First-principles data

At the r2SCAN ΔSCF level, an In atom (with a share of the trapped electrons; neighbours O at 2.10, 2.13, 2.26, 2.36 and 2.36 Å; nearest metal Zn at 3.00 Å; 2.18 Å from the defect) at an O vacancy (charge 0; the missing O was bonded to 2 In and 2 Zn; nearest metals Zn at 1.8 Å, In at 2.2 Å, In at 2.2 Å, Zn at 2.4 Å and Zn at 3.1 Å) in amorphous In-Zn-O with In:Zn = 1:3 (remark: not checked against measurements; a learned potential made the glass; it may ionize in a larger cell) shows an In 3d chemical shift in binding energy, referenced to the average of all In sites in the defect-free film of 0.08 eV.